Simulation summary

compound	symmetry	system	functional	electron affinity [eV]
CdCa2Sb2	Cmc2_1	(010) facet, 8.6 Å thick	HSE	2.48
Ba2Se3	P-1	(010) facet, 9.8 Å thick	r²SCAN	1.84